Relaxed structures from a DFT study of the etch step (*GeI)(*Si)2SiI → (*Si)2SiI2 + *Ge (I moving from its neighbour; once the site has reacted with 1 I2) on bare Si0.5Ge0.5(100), with buckled dimers (p(2×2))

They can include metastable forms, forms that only their symmetry keeps from distorting, and reference structures, such as a clean host or a free molecule. Many lattices were held, and may come from another functional. Learned potentials proposed many of the starting structures, and made any amorphous part.

A slab (28 Ge, 16 H, 2 I and 28 Si atoms), relaxed in r2SCAN+rVV10 with the first 32 atoms held:
74
Lattice="11.0667 0 0 0 11.0667 0 0 0 25" pbc="T T F"
H 3.598 0.842 6.015
H 9.121 0.841 6.005
H 4.704 1.916 6.021
H 10.257 1.954 6.036
H 0.807 3.582 6.037
H 6.372 3.599 6.016
H 1.93 4.685 6.029
H 7.483 4.721 6.046
H 9.133 6.326 6.044
H 3.584 6.371 6
H 4.724 7.489 6.036
H 10.237 7.505 6.044
H 0.831 9.102 6.049
H 6.342 9.119 6.042
H 1.928 10.234 6.016
H 7.467 10.225 6.018
Ge 2.767 0 6.959
Ge 8.3 0 6.959
Si 0 2.767 6.959
Ge 5.533 2.767 6.959
Ge 2.767 5.533 6.959
Si 8.3 5.533 6.959
Si 0 8.3 6.959
Si 5.533 8.3 6.959
Si 1.383 1.383 8.343
Ge 6.917 1.383 8.343
Si 4.15 4.15 8.343
Ge 9.683 4.15 8.343
Si 1.383 6.917 8.343
Si 6.917 6.917 8.343
Ge 4.15 9.683 8.343
Ge 9.683 9.683 8.343
Si 5.533 -0.001 9.727
Si 2.706 2.828 9.678
Si 0.053 5.515 9.702
Ge 5.545 5.517 9.728
Ge 2.767 8.261 9.747
Si 8.243 8.314 9.685
Ge 0.009 0.037 9.766
Ge 8.349 2.722 9.79
Ge 4.088 1.409 11.006
Ge 9.653 6.907 10.967
Si 6.953 4.141 11.069
Si 1.415 9.693 11.06
Si 9.738 1.389 11.242
Si 1.353 4.138 11.154
Ge 4.171 6.89 11.233
Ge 6.889 9.676 11.176
Ge 5.544 2.775 12.426
Si 8.313 5.516 12.352
Ge 0.014 8.292 12.362
Si 2.763 11.047 12.396
Ge 8.33 0.003 12.638
Si 0.032 2.764 12.603
Ge 2.723 5.495 12.65
Si 5.519 8.311 12.641
Si 6.967 6.824 13.808
Si 1.507 1.368 13.883
Ge 9.579 4.176 13.9
Si 9.751 9.604 13.91
Si 4.031 9.698 13.892
Ge 1.372 7.068 13.987
Ge 6.957 1.496 14.052
Ge 4.08 3.997 14.068
Si 0.75 10.379 14.643
Si 4.836 0.661 14.675
Si 6.218 4.784 14.697
Si 10.604 5.994 15.098
Ge 8.829 7.709 15.08
Ge 2.39 8.797 15.523
Ge 3.139 2.203 15.556
Ge 7.917 3.253 15.582
I 0.078 5.355 17.411
I 7.976 8.426 17.376

A slab (28 Ge, 16 H, 2 I and 28 Si atoms), relaxed in r2SCAN+rVV10 with the first 32 atoms held:
74
Lattice="11.0667 0 0 0 11.0667 0 0 0 25" pbc="T T F"
H 3.598 0.842 6.015
H 9.121 0.841 6.005
H 4.704 1.916 6.021
H 10.257 1.954 6.036
H 0.807 3.582 6.037
H 6.372 3.599 6.016
H 1.93 4.685 6.029
H 7.483 4.721 6.046
H 9.133 6.326 6.044
H 3.584 6.371 6
H 4.724 7.489 6.036
H 10.237 7.505 6.044
H 0.831 9.102 6.049
H 6.342 9.119 6.042
H 1.928 10.234 6.016
H 7.467 10.225 6.018
Ge 2.767 0 6.959
Ge 8.3 0 6.959
Si 0 2.767 6.959
Ge 5.533 2.767 6.959
Ge 2.767 5.533 6.959
Si 8.3 5.533 6.959
Si 0 8.3 6.959
Si 5.533 8.3 6.959
Si 1.383 1.383 8.343
Ge 6.917 1.383 8.343
Si 4.15 4.15 8.343
Ge 9.683 4.15 8.343
Si 1.383 6.917 8.343
Si 6.917 6.917 8.343
Ge 4.15 9.683 8.343
Ge 9.683 9.683 8.343
Si 2.713 2.822 9.672
Si 0.044 5.526 9.705
Ge 5.537 5.527 9.725
Ge 2.773 8.254 9.75
Si 8.243 8.317 9.687
Si 5.54 11.055 9.716
Ge 0.015 0.028 9.775
Ge 8.349 2.725 9.789
Ge 4.094 1.386 10.984
Si 6.948 4.152 11.05
Ge 9.646 6.916 10.987
Si 1.36 4.151 11.135
Si 1.424 9.677 11.073
Si 9.734 1.389 11.241
Ge 6.887 9.677 11.175
Ge 4.178 6.903 11.253
Ge 5.506 2.798 12.358
Si 8.236 5.576 12.354
Ge 11.048 8.325 12.415
Si 2.763 11.056 12.393
Si 0.057 2.763 12.571
Ge 2.723 5.485 12.649
Ge 8.357 11.041 12.637
Si 5.544 8.316 12.67
Ge 9.661 4.264 13.824
Si 1.503 1.365 13.872
Ge 6.871 1.441 13.942
Si 7.038 6.91 13.885
Si 4.031 9.706 13.895
Ge 4.144 3.997 13.991
Ge 1.434 7.073 14.047
Si 9.66 9.542 14.01
Si 0.656 10.399 14.638
Si 4.749 0.694 14.682
Si 10.352 6.369 14.715
Ge 7.74 3.417 15.114
Si 5.973 5.152 15.058
Ge 3.113 2.284 15.54
Ge 8.628 7.892 15.522
Ge 2.371 8.87 15.532
I 5.378 5.837 17.348
I 8.488 2.761 17.458

A slab (28 Ge, 16 H, 2 I and 28 Si atoms), relaxed in r2SCAN+rVV10 with the first 32 atoms held:
74
Lattice="11.0667 0 0 0 11.0667 0 0 0 25" pbc="T T F"
H 3.598 0.842 6.015
H 9.121 0.841 6.005
H 4.704 1.916 6.021
H 10.257 1.954 6.036
H 0.807 3.582 6.037
H 6.372 3.599 6.016
H 1.93 4.685 6.029
H 7.483 4.721 6.046
H 9.133 6.326 6.044
H 3.584 6.371 6
H 4.724 7.489 6.036
H 10.237 7.505 6.044
H 0.831 9.102 6.049
H 6.342 9.119 6.042
H 1.928 10.234 6.016
H 7.467 10.225 6.018
Ge 2.767 0 6.959
Ge 8.3 0 6.959
Si 0 2.767 6.959
Ge 5.533 2.767 6.959
Ge 2.767 5.533 6.959
Si 8.3 5.533 6.959
Si 0 8.3 6.959
Si 5.533 8.3 6.959
Si 1.383 1.383 8.343
Ge 6.917 1.383 8.343
Si 4.15 4.15 8.343
Ge 9.683 4.15 8.343
Si 1.383 6.917 8.343
Si 6.917 6.917 8.343
Ge 4.15 9.683 8.343
Ge 9.683 9.683 8.343
Si 2.712 2.809 9.67
Si 0.055 5.515 9.7
Ge 5.551 5.52 9.727
Ge 2.761 8.268 9.746
Si 8.258 8.311 9.691
Si 5.54 11.057 9.724
Ge 11.055 0.052 9.761
Ge 8.344 2.727 9.802
Ge 4.126 1.422 11.005
Ge 9.672 6.899 10.993
Si 1.418 9.726 11.039
Si 1.344 4.114 11.124
Si 6.963 4.165 11.083
Ge 4.175 6.903 11.224
Ge 6.909 9.685 11.169
Si 9.715 1.382 11.266
Si 2.731 0.027 12.375
Ge 5.569 2.79 12.423
Si 8.292 5.559 12.405
Ge 11.027 8.409 12.371
Si 0.05 2.753 12.598
Ge 2.771 5.417 12.588
Si 5.566 8.283 12.626
Ge 8.305 11.065 12.684
Si 4.176 9.816 13.789
Si 1.508 1.361 13.889
Ge 9.558 4.097 13.93
Ge 1.301 6.862 13.921
Si 7.024 6.896 13.9
Ge 6.846 1.48 14.017
Si 9.643 9.531 13.971
Ge 4.068 3.944 14.076
Si 6.18 4.84 14.65
Si 10.201 6.249 14.669
Ge 2.137 8.98 14.664
Si 0.379 10.658 14.977
Si 4.921 0.536 15.121
Ge 7.815 3.236 15.545
Ge 8.629 7.894 15.525
Ge 3.087 2.207 15.627
I 5.723 10.545 17.235
I 0.102 11.028 17.404

A slab (28 Ge, 16 H, 2 I and 28 Si atoms), relaxed in r2SCAN+rVV10 with the first 32 atoms held:
74
Lattice="11.0667 0 0 0 11.0667 0 0 0 25" pbc="T T F"
H 3.598 0.842 6.015
H 9.121 0.841 6.005
H 4.704 1.916 6.021
H 10.257 1.954 6.036
H 0.807 3.582 6.037
H 6.372 3.599 6.016
H 1.93 4.685 6.029
H 7.483 4.721 6.046
H 9.133 6.326 6.044
H 3.584 6.371 6
H 4.724 7.489 6.036
H 10.237 7.505 6.044
H 0.831 9.102 6.049
H 6.342 9.119 6.042
H 1.928 10.234 6.016
H 7.467 10.225 6.018
Ge 2.767 0 6.959
Ge 8.3 0 6.959
Si 0 2.767 6.959
Ge 5.533 2.767 6.959
Ge 2.767 5.533 6.959
Si 8.3 5.533 6.959
Si 0 8.3 6.959
Si 5.533 8.3 6.959
Si 1.383 1.383 8.343
Ge 6.917 1.383 8.343
Si 4.15 4.15 8.343
Ge 9.683 4.15 8.343
Si 1.383 6.917 8.343
Si 6.917 6.917 8.343
Ge 4.15 9.683 8.343
Ge 9.683 9.683 8.343
Si 5.541 0 9.72
Si 2.717 2.823 9.677
Si 0.044 5.515 9.694
Ge 5.537 5.526 9.73
Ge 2.767 8.261 9.747
Si 8.244 8.312 9.688
Ge 0.014 0.03 9.776
Ge 8.351 2.72 9.791
Ge 4.094 1.394 11.007
Ge 9.669 6.914 10.978
Si 1.347 4.139 11.126
Si 6.96 4.158 11.054
Si 1.427 9.683 11.076
Ge 4.172 6.907 11.243
Ge 6.889 9.686 11.166
Si 9.729 1.385 11.251
Si 2.757 0.001 12.405
Ge 5.558 2.799 12.407
Si 8.269 5.558 12.358
Ge 11.028 8.335 12.393
Si 0.076 2.735 12.582
Ge 2.672 5.519 12.62
Si 5.516 8.345 12.645
Ge 8.37 11.013 12.65
Ge 9.704 4.248 13.843
Si 7.04 6.971 13.842
Si 1.47 1.288 13.875
Si 3.998 9.69 13.913
Ge 6.87 1.368 13.993
Ge 3.995 3.982 14.008
Ge 1.423 7.114 14.034
Si 9.725 9.532 13.974
Si 6.017 5.03 14.586
Si 4.715 0.666 14.688
Si 10.362 6.372 14.7
Si 0.49 10.555 15.04
Ge 7.739 3.398 15.061
Ge 8.649 7.905 15.507
Ge 3.05 2.234 15.552
Ge 2.33 8.879 15.564
I 10.722 0.414 17.2
I 7.819 3.54 17.609

A slab (28 Ge, 16 H, 2 I and 28 Si atoms, net moment 2 μB), relaxed in r2SCAN+rVV10 with the first 32 atoms held:
74
Lattice="11.0667 0 0 0 11.0667 0 0 0 25" pbc="T T F"
H 3.598 0.842 6.015
H 9.121 0.841 6.005
H 4.704 1.916 6.021
H 10.257 1.954 6.036
H 0.807 3.582 6.037
H 6.372 3.599 6.016
H 1.93 4.685 6.029
H 7.483 4.721 6.046
H 9.133 6.326 6.044
H 3.584 6.371 6
H 4.724 7.489 6.036
H 10.237 7.505 6.044
H 0.831 9.102 6.049
H 6.342 9.119 6.042
H 1.928 10.234 6.016
H 7.467 10.225 6.018
Ge 2.767 0 6.959
Ge 8.3 0 6.959
Si 0 2.767 6.959
Ge 5.533 2.767 6.959
Ge 2.767 5.533 6.959
Si 8.3 5.533 6.959
Si 0 8.3 6.959
Si 5.533 8.3 6.959
Si 1.383 1.383 8.343
Ge 6.917 1.383 8.343
Si 4.15 4.15 8.343
Ge 9.683 4.15 8.343
Si 1.383 6.917 8.343
Si 6.917 6.917 8.343
Ge 4.15 9.683 8.343
Ge 9.683 9.683 8.343
Si 2.718 2.817 9.669
Si 0.045 5.514 9.701
Ge 5.54 5.522 9.735
Ge 2.757 8.274 9.747
Si 8.258 8.299 9.686
Si 5.547 11.056 9.718
Ge 11.063 0.05 9.764
Ge 8.338 2.734 9.801
Ge 4.106 1.394 10.99
Ge 9.672 6.906 11
Si 1.352 4.125 11.124
Si 6.961 4.17 11.091
Si 1.397 9.703 11.053
Ge 4.164 6.909 11.234
Ge 6.903 9.671 11.158
Si 9.72 1.396 11.255
Si 2.742 0.011 12.358
Ge 5.527 2.806 12.417
Si 8.278 5.562 12.408
Ge 11.043 8.348 12.377
Si 0.068 2.746 12.595
Ge 2.703 5.483 12.611
Si 5.559 8.298 12.63
Ge 8.376 10.999 12.644
Si 4.073 9.735 13.802
Si 1.504 1.316 13.873
Ge 9.711 4.262 13.874
Ge 1.251 6.948 13.929
Si 7.068 6.966 13.904
Ge 6.859 1.347 13.975
Ge 4.026 3.984 14.041
Si 9.71 9.5 13.975
Si 6.068 5.007 14.625
Si 4.718 0.688 14.727
Ge 7.747 3.352 15.03
Si 0.436 10.613 15.013
Si 10.389 6.204 15.091
Ge 2.22 8.882 15.071
Ge 3.045 2.25 15.594
Ge 8.651 7.929 15.575
I 10.904 0.24 17.308
I 3.066 8.308 17.41

A slab (28 Ge, 16 H, 2 I and 28 Si atoms, net moment 2 μB), relaxed in r2SCAN+rVV10 with the first 32 atoms held:
74
Lattice="11.0667 0 0 0 11.0667 0 0 0 25" pbc="T T F"
H 3.598 0.842 6.015
H 9.121 0.841 6.005
H 4.704 1.916 6.021
H 10.257 1.954 6.036
H 0.807 3.582 6.037
H 6.372 3.599 6.016
H 1.93 4.685 6.029
H 7.483 4.721 6.046
H 9.133 6.326 6.044
H 3.584 6.371 6
H 4.724 7.489 6.036
H 10.237 7.505 6.044
H 0.831 9.102 6.049
H 6.342 9.119 6.042
H 1.928 10.234 6.016
H 7.467 10.225 6.018
Ge 2.767 0 6.959
Ge 8.3 0 6.959
Si 0 2.767 6.959
Ge 5.533 2.767 6.959
Ge 2.767 5.533 6.959
Si 8.3 5.533 6.959
Si 0 8.3 6.959
Si 5.533 8.3 6.959
Si 1.383 1.383 8.343
Ge 6.917 1.383 8.343
Si 4.15 4.15 8.343
Ge 9.683 4.15 8.343
Si 1.383 6.917 8.343
Si 6.917 6.917 8.343
Ge 4.15 9.683 8.343
Ge 9.683 9.683 8.343
Si 2.72 2.817 9.672
Si 0.051 5.513 9.695
Ge 5.541 5.525 9.728
Ge 2.761 8.268 9.75
Si 8.251 8.309 9.685
Si 5.543 11.065 9.724
Ge 0 0.037 9.768
Ge 8.344 2.725 9.799
Ge 4.108 1.406 11.01
Ge 9.675 6.91 10.978
Si 1.351 4.126 11.122
Si 6.956 4.164 11.069
Si 1.419 9.706 11.063
Ge 4.173 6.905 11.237
Ge 6.895 9.676 11.164
Si 9.722 1.382 11.256
Si 2.751 0.007 12.383
Ge 5.571 2.812 12.436
Si 8.273 5.571 12.364
Ge 11.032 8.356 12.378
Si 0.083 2.727 12.58
Ge 2.73 5.458 12.612
Si 5.535 8.317 12.642
Ge 8.351 11.018 12.657
Ge 9.671 4.198 13.844
Si 4.098 9.797 13.826
Si 1.513 1.318 13.883
Si 7.038 6.939 13.868
Ge 6.814 1.352 13.968
Ge 1.363 6.991 13.963
Si 9.687 9.508 13.971
Ge 4 3.934 14.072
Si 6.057 4.955 14.599
Si 10.301 6.321 14.706
Si 0.42 10.615 14.998
Si 4.903 0.498 15.136
Ge 7.749 3.318 15.09
Ge 2.251 8.95 15.122
Ge 8.632 7.898 15.533
Ge 3.077 2.183 15.626
I 10.833 0.272 17.279
I 5.73 10.556 17.258

A slab (28 Ge, 16 H, 2 I and 28 Si atoms), relaxed in r2SCAN+rVV10 with the first 32 atoms held:
74
Lattice="11.0667 0 0 0 11.0667 0 0 0 25" pbc="T T F"
H 3.598 0.842 6.015
H 9.121 0.841 6.005
H 4.704 1.916 6.021
H 10.257 1.954 6.036
H 0.807 3.582 6.037
H 6.372 3.599 6.016
H 1.93 4.685 6.029
H 7.483 4.721 6.046
H 9.133 6.326 6.044
H 3.584 6.371 6
H 4.724 7.489 6.036
H 10.237 7.505 6.044
H 0.831 9.102 6.049
H 6.342 9.119 6.042
H 1.928 10.234 6.016
H 7.467 10.225 6.018
Ge 2.767 0 6.959
Ge 8.3 0 6.959
Si 0 2.767 6.959
Ge 5.533 2.767 6.959
Ge 2.767 5.533 6.959
Si 8.3 5.533 6.959
Si 0 8.3 6.959
Si 5.533 8.3 6.959
Si 1.383 1.383 8.343
Ge 6.917 1.383 8.343
Si 4.15 4.15 8.343
Ge 9.683 4.15 8.343
Si 1.383 6.917 8.343
Si 6.917 6.917 8.343
Ge 4.15 9.683 8.343
Ge 9.683 9.683 8.343
Si 2.711 2.823 9.671
Si 0.045 5.518 9.701
Ge 5.553 5.512 9.733
Ge 2.767 8.262 9.742
Si 8.248 8.312 9.69
Si 5.542 11.06 9.722
Ge 11.065 0.044 9.764
Ge 8.35 2.721 9.798
Ge 4.104 1.411 10.991
Ge 9.65 6.899 10.986
Si 1.408 9.693 11.04
Si 1.346 4.133 11.133
Si 6.966 4.145 11.086
Ge 4.182 6.904 11.228
Ge 6.901 9.687 11.176
Si 9.727 1.386 11.26
Si 2.732 0.017 12.346
Ge 5.536 2.782 12.43
Si 8.283 5.548 12.403
Ge 11.025 8.351 12.357
Si 0.048 2.765 12.598
Ge 2.74 5.472 12.609
Si 5.556 8.297 12.639
Ge 8.34 11.047 12.673
Si 4.103 9.789 13.793
Si 1.501 1.338 13.854
Ge 9.592 4.149 13.933
Si 7.033 6.911 13.899
Ge 1.332 6.989 13.931
Si 9.695 9.516 13.956
Ge 6.963 1.505 14.061
Ge 4.08 4.012 14.068
Si 4.816 0.751 14.692
Si 6.195 4.875 14.684
Si 10.283 6.279 14.704
Si 0.412 10.649 15.003
Ge 2.232 8.966 15.078
Ge 8.654 7.898 15.518
Ge 3.076 2.243 15.562
Ge 7.867 3.291 15.59
I 10.861 0.286 17.284
I 3.019 8.365 17.428

A slab (28 Ge, 16 H, 2 I and 28 Si atoms), relaxed in r2SCAN+rVV10 with the first 32 atoms held:
74
Lattice="11.0667 0 0 0 11.0667 0 0 0 25" pbc="T T F"
H 3.598 0.842 6.015
H 9.121 0.841 6.005
H 4.704 1.916 6.021
H 10.257 1.954 6.036
H 0.807 3.582 6.037
H 6.372 3.599 6.016
H 1.93 4.685 6.029
H 7.483 4.721 6.046
H 9.133 6.326 6.044
H 3.584 6.371 6
H 4.724 7.489 6.036
H 10.237 7.505 6.044
H 0.831 9.102 6.049
H 6.342 9.119 6.042
H 1.928 10.234 6.016
H 7.467 10.225 6.018
Ge 2.767 0 6.959
Ge 8.3 0 6.959
Si 0 2.767 6.959
Ge 5.533 2.767 6.959
Ge 2.767 5.533 6.959
Si 8.3 5.533 6.959
Si 0 8.3 6.959
Si 5.533 8.3 6.959
Si 1.383 1.383 8.343
Ge 6.917 1.383 8.343
Si 4.15 4.15 8.343
Ge 9.683 4.15 8.343
Si 1.383 6.917 8.343
Si 6.917 6.917 8.343
Ge 4.15 9.683 8.343
Ge 9.683 9.683 8.343
Si 5.543 -0.001 9.721
Si 2.716 2.823 9.675
Si 0.042 5.514 9.697
Ge 5.536 5.528 9.729
Ge 2.767 8.262 9.746
Si 8.245 8.31 9.687
Ge 0.014 0.03 9.776
Ge 8.353 2.718 9.79
Ge 4.089 1.39 11.003
Si 6.959 4.157 11.049
Ge 9.667 6.914 10.982
Si 1.347 4.136 11.127
Si 1.425 9.681 11.075
Ge 4.17 6.907 11.243
Ge 6.893 9.682 11.166
Si 9.731 1.384 11.251
Ge 5.553 2.797 12.395
Si 8.269 5.551 12.361
Ge 11.028 8.336 12.394
Si 2.756 11.065 12.405
Si 0.079 2.732 12.583
Ge 2.675 5.514 12.619
Si 5.52 8.343 12.644
Ge 8.376 11.009 12.648
Ge 9.704 4.239 13.848
Si 7.045 6.973 13.847
Si 1.476 1.289 13.879
Si 4.001 9.688 13.908
Ge 6.868 1.367 13.974
Ge 4.007 3.983 14.003
Ge 1.421 7.105 14.028
Si 9.734 9.537 13.982
Si 6.026 5.032 14.596
Si 4.717 0.666 14.68
Si 10.362 6.364 14.698
Si 0.506 10.551 15.046
Ge 7.739 3.384 15.062
Ge 3.059 2.239 15.549
Ge 8.655 7.906 15.506
Ge 2.34 8.869 15.556
I 10.775 0.383 17.23
I 7.838 3.443 17.611

A slab (28 Ge, 16 H, 2 I and 28 Si atoms), relaxed in r2SCAN+rVV10 with the first 32 atoms held:
74
Lattice="11.0667 0 0 0 11.0667 0 0 0 25" pbc="T T F"
H 3.598 0.842 6.015
H 9.121 0.841 6.006
H 4.704 1.916 6.021
H 10.257 1.954 6.036
H 0.807 3.582 6.037
H 6.372 3.599 6.017
H 1.93 4.685 6.029
H 7.483 4.721 6.046
H 9.133 6.326 6.044
H 3.584 6.371 6
H 4.724 7.488 6.036
H 10.237 7.505 6.044
H 0.831 9.102 6.049
H 6.342 9.119 6.042
H 1.928 10.234 6.017
H 7.467 10.225 6.018
Ge 2.767 0 6.959
Ge 8.3 0 6.959
Si 0 2.767 6.959
Ge 5.533 2.767 6.959
Ge 2.767 5.533 6.959
Si 8.3 5.533 6.959
Si 0 8.3 6.959
Si 5.533 8.3 6.959
Si 1.383 1.383 8.343
Ge 6.917 1.383 8.343
Si 4.15 4.15 8.343
Ge 9.683 4.15 8.343
Si 1.383 6.917 8.343
Si 6.917 6.917 8.343
Ge 4.15 9.683 8.343
Ge 9.683 9.683 8.343
Si 2.707 2.816 9.646
Si 5.529 0.012 9.713
Si 0.033 5.526 9.693
Ge 5.539 5.523 9.739
Ge 2.761 8.267 9.745
Si 8.265 8.314 9.669
Ge 0.014 0.021 9.824
Ge 8.344 2.726 9.805
Ge 4.106 1.446 10.993
Ge 9.633 6.897 10.991
Si 1.303 4.084 11.072
Si 6.948 4.158 11.08
Ge 6.953 9.734 11.106
Si 1.453 9.643 11.174
Si 9.718 1.393 11.272
Ge 4.148 6.93 11.263
Si 2.784 0.096 12.428
Ge 5.526 2.815 12.444
Si 8.244 5.567 12.391
Ge 2.616 5.413 12.548
Ge 10.944 8.294 12.495
Si 0.027 2.773 12.609
Si 5.621 8.406 12.561
Ge 8.317 0.013 12.689
Ge 2.665 8.426 13.254
Si 7.011 6.993 13.849
Si 4.337 9.973 13.844
Si 1.48 1.382 13.92
Ge 9.516 4.151 13.914
Ge 3.999 4.044 14.024
Si 9.621 9.555 14.043
Ge 6.955 1.578 14.076
Ge 1.221 6.744 14.153
Si 6.091 4.979 14.544
Si 10.086 6.274 14.741
Si 4.834 0.895 14.812
Si 0.105 10.952 15.154
Ge 7.727 3.448 15.537
Ge 3.021 2.35 15.628
Ge 8.522 7.951 15.592
I 1.546 9.62 16.695
I 9.923 1.258 16.798
